Calculated properties

Calculations on AgZnF3 (Pm-3m) with DFT (r2SCAN) yield a distance to the convex hull of 33 meV/atom, an atomisation energy per atom of 3.39 eV atom⁻¹ and a density ρ of 6.04 g/cm^3.
With DFT (r2SCAN), we obtain for hexagonal Zr3CoAl3Ge2 (P-62m, no. 189) a Drude plasma frequency of 2.81 eV, an rms band velocity at the Fermi level of 3.64 ×10⁵ m/s, a product of resistivity and mean free path of 24.0 ×10⁻¹⁶ Ω m², a min. plasma freq. of 2.75 eV, a highest plasma frequency ω_p in any direction of 2.84 eV and a ρλ product along the best axis of 23.9 ×10⁻¹⁶ Ω m².
With DFT (r2SCAN), we obtain for V5As3 (I4/mcm) a d ln μ/d ln V of the magnetic moment μ of 7.65 and a hydrostatic bulk modulus of 115 GPa.
Calculations on monoclinic C5H6AgNO3 (P21/c, no. 14) with r²SCAN+rVV10 yield a stiffness matrix element C44 of 7.3 GPa, a stiffness matrix element C55 of 16.5 GPa, a stiffness matrix element C66 of 11.8 GPa, a stiffness matrix element C15 of 11.9 GPa, a stiffness matrix element C25 of 2.2 GPa and a stiffness matrix element C35 of 7.9 GPa.
Calculations on trigonal La3Ga3Al2SnO14 (P321, no. 150) with DFT (r2SCAN) yield a conduction-band effective mass of 0.48 m_0.
With hybrid DFT (HSE06), we obtain for hexagonal Hf4GeSiC2 (P-6m2, no. 187) a calculated band gap of 0.00 eV.
With r²SCAN+rVV10, we obtain for triclinic Cu(C2SO4F3)2·4H2O (P-1, no. 2) a conduction-band effective mass of 23.00 m_0.
With r²SCAN+U, we obtain for monoclinic NiMnP2O7 (C2, no. 5) a modulus of the manganese nuclear quadrupole coupling e²Qq/h of 56.9 MHz, a highest NQR transition frequency for Mn of 16.9 MHz, an electric field gradient (EFG) V_zz at phosphorus nuclei of 6.30 ×10²¹ V/m² and an EFG asymmetry (P) of 0.10.
With DFT (r2SCAN), we obtain for monoclinic Ag2Au3Zn7 (P2/m, no. 10) an absorptive part of the interband relative permittivity at 3 eV of 10 and an absorptive part of the interband relative permittivity at 5 eV of 3.8.
Calculations on rhombohedral SrCmN2 (R-3m, no. 166) with DFT (r2SCAN) yield a minimum Cm–N interatomic distance of 2.43 Å and a Sr–N nearest-neighbor distance of 2.70 Å.
Calculations on orthorhombic TiWSi (Pnma, no. 62) with DFT (r2SCAN) yield a Ti 3d orbital occupancy per atom of 2.9, an E_F-referenced center of mass of the occupied Ti 3d partial DOS of -2.13 eV, a W 5d orbital occupancy per atom of 5.2, an E_F-referenced center of mass of the occupied W 5d partial DOS of -3.04 eV, a Si 3p orbital occupancy per atom of 3.0 and an E_F-referenced center of mass of the occupied Si 3p partial DOS of -3.99 eV.
With DFT (r2SCAN), we obtain for tetragonal TaCo2Cu (I4/mmm, no. 139) a mean atomic spin moment of cobalt including its induced spin density of 1 Bohr magnetons.